Calculated properties

Crystal	Case	Functional	Remark	Result
Ge-centred dangling bond with Si₂Ge back-bonds near the SiO2/Si0.5Ge0.5(001) interface with Si0.5Ge0.5 at its own relaxed lattice constant	0.5 Å into the Si0.5Ge0.5 from interface 2, total charge 0, reaction: Ge-H + H′2 → Ge-H′ + HH′	DFT (r2SCAN)	one path at one site in one model; the same calculation in HSE06 missed its lab check	forward barrier height 2.17 eV; reverse activation energy 2.17 eV; energy change of the reaction (products minus reactants) 0.00 eV
Ge dangling bond back-bonded to three Si atoms near the SiO2/relaxed Si0.75Ge0.25(001) interface	0.5 Å into the Si0.75Ge0.25 from interface 2, total charge 0, reaction: Ge• + HCl → Ge-Cl + H	r²SCAN+rVV10	one path at one site in one model; the released atom ends up bonded, not free; not checked against measurements	forward barrier height 0.82 eV; reverse activation energy 0.71 eV; energy change of the reaction (products minus reactants) 0.10 eV
Ga DB backed by three N atoms near the interface of SiO2 with the polar faces of GaN	0.7 Å into the GaN from interface 1, the Ga face, (0001), of GaN against SiO2, total charge 0, reaction: among the atoms of Ga-H + HCl, a step that breaks Ga-H and O-H and forms Ga-Cl and H-H	RPBE	one path at one site in one model; a more direct path may be much lower; not checked against measurements	forward barrier height 0.42 eV; reverse activation energy 0.50 eV
oxygen vacancy (V_O) close to the interface between amorphous Al2O3 and amorphous InGaZn4O7	0.7 Å into the amorphous Al2O3 from interface 1, total charge +2, reaction: H in the O vacancy + H on a nearby anion → the vacancy + H2	hybrid DFT (HSE06)	one path at one site in one model; the H2 is bound to the site; the top is that of the reactants' approach, before the bond breaks; the reactants have a lower arrangement; not checked against measurements	forward barrier height 0.02 eV
threefold As with two Ga and one As neighbour, carrying a dangling bond, near the interface of Al2O3 on As-terminated GaAs(001)	1.6 Å into the GaAs from interface 2, the lower As-terminated (001) face of GaAs against Al2O3, total charge +1, reaction: As-H + H on an anion → bare As + H2	DFT (r2SCAN)	one path at one site in one model; the bonds that change differ from those named; an end point may not be fully relaxed; more than one step, with one saddle converged; not checked against measurements	forward barrier height 0.65 eV
O vacancy near the SiO2/4H-SiC(11-20) interface	1.2 Å into the amorphous SiO2 from interface 1, total charge 0, reaction: Si-Si + H2 → Si-H + H-Si	HISS	one path at one site in one model; not checked against measurements	forward barrier height 1.75 eV; reverse activation energy 2.41 eV; energy change of the reaction (products minus reactants) -0.66 eV
a Ga dangling bond (backed by three As) near the interface of Al2O3 on In0.5Ga0.5As(110)	0.8 Å into the In0.5Ga0.5As from interface 2, the lower (110) face of In0.5Ga0.5As against Al2O3, total charge 0, reaction: Ga-H → H in one of that atom's back bonds	HISS	one path at one site in one model; the bonds that change differ from those named; not checked against measurements	forward barrier height 1.67 eV; reverse activation energy 0.51 eV; energy change of the reaction (products minus reactants) 1.16 eV
V_O near the interface of amorphous SiO2 deposited on monolayer MoS2	4.5 Å into the amorphous SiO2 from interface 1, total charge 0, reaction: Si-Si + H2 → Si-H + H-Si	HSE06+D3(BJ)	one path at one site in one model; may include a change elsewhere in the stack; not checked against measurements	forward barrier height 2.69 eV; reverse activation energy 2.83 eV; energy change of the reaction (products minus reactants) -0.14 eV
threefold-coordinated Si atom with one dangling bond and three O neighbours, near the interface between SiO2 and Si(001)	3.1 Å into the amorphous SiO2 from interface 1, total charge 0, reaction: Si-H + H2O → Si-OH + H2	hybrid DFT (HSE06)	one path at one site in one model; not checked against measurements	forward barrier height 1.76 eV; reverse activation energy 2.40 eV; energy change of the reaction (products minus reactants) -0.65 eV
Si dangling bond with mixed Ge/O/Si backbonding near the interface of a HfO2/SiO2 stack on Si0.5Ge0.5(001) pseudomorphic to Si	0.4 Å into the Si0.5Ge0.5 from interface 4, the lower (001) face of Si0.5Ge0.5 against SiO2, total charge 0, reaction: Si• + H2O → Si-OH + H	DFT (r2SCAN)	one path at one site in one model; the released atom ends up bonded, not free; more than one step, with one saddle converged; not checked against measurements	forward barrier height 1.38 eV; reverse activation energy 1.62 eV
near-interface In dangling bond back-bonded to two As and two O atoms at Al2O3 on In-terminated InAs(001)	1.0 Å into the InAs from interface 1, the upper cation-terminated (001) face of InAs against Al2O3, total charge 0, reaction: In• + HF → In-F + H	RPBE	one path at one site in one model; the released atom ends up bonded, not free; an end point may not be fully relaxed; may include a change elsewhere in the stack; the path dips below its start; the reactants have a lower arrangement; a carrier stays in the bands, so the reacting atoms have another charge; not checked against measurements	forward barrier height 0.24 eV; energy change of the reaction (products minus reactants) -0.06 eV
a Ge dangling bond (backed by three Ge) near the interface of GeO2 on Ge(001)	1.5 Å into the Ge from interface 2, total charge 0, reaction: Ge-H + H′2 → Ge-H′ + HH′	DFT (r2SCAN)	one path at one site in one model; not checked against measurements	forward barrier height 1.85 eV; reverse activation energy 1.84 eV; energy change of the reaction (products minus reactants) 0.01 eV
oxygen vacancy (V_O) close to the interface between amorphous ZrO2 and amorphous Al2O3	5.2 Å into the amorphous Al2O3 from interface 1, total charge +2, reaction: H in the O vacancy + H on a nearby anion → the vacancy + H2	HISS	one path at one site in one model; not checked against measurements	forward barrier height 1.10 eV
an O vacancy near the interface of amorphous Al2O3 on SnO(001)	6.0 Å into the amorphous Al2O3 from interface 1, total charge 0, reaction: the O vacancy + H2 → 2 H on its cations	HISS	one path at one site in one model; not checked against measurements	forward barrier height 0.47 eV; reverse activation energy 2.19 eV; energy change of the reaction (products minus reactants) -1.72 eV
near-interface Ge dangling bond backed by three Ge, HfO2 on Ge(001)	0.7 Å into the Ge from interface 2, the lower (001) face of Ge against HfO2, total charge 0, reaction: Ge-H + HF → Ge-F + H2	HISS	one path at one site in one model; an end point may not be fully relaxed; more than one step, with one saddle converged; the path dips below its start; HSE06 and r2SCAN have different tops; not checked against measurements	forward barrier height 1.10 eV
near-interface Si dangling bond backed by three Si, Al2O3 on Si(001)	0.9 Å into the Si from interface 1, the upper (001) face of Si against Al2O3, total charge 0, reaction: Si-H → bare Si + H on a nearby anion	HISS	one path at one site in one model; the same calculation in HSE06 missed its lab check	forward barrier height 0.85 eV